First-principles data

We ran DFT (PBEsol) on a (100) thin film of Nb8Ta (t ≈ 10 Å, outermost Nb atoms replaced with Cr) and found that its mean distance to the nearest neighbour is 2.683 Å, its height between the outermost atoms is 7.439 Å and its distance from a replaced site to the nearest atom of the rest of the film is 2.622 Å.
When neutral V(Cu) (site 7 of 7) in Cu14AuRh (Amm2, no. 38) (relative to the pure elements, supercell of 48 atoms) is calculated with vdW-DF-C09 (remark: doubtful: it includes the strain energy of another functional's geometry), the formation energy is 1.64 eV.
We ran hybrid DFT (HSE06) on neutral V(As) (site 2 of 2) in Al2Ga2PAs3 (Pmm2, no. 25) (32-atom host supercell) and found that its computed gap between filled and empty levels is 0.000 eV.
We ran MACE-MPA-0 (machine-learned potential) on a neutral C vacancy in Zr4GaGeC2 (P-6m2) (32-atom cell, from the pure elements) and found that its formation energy is 2.76 eV.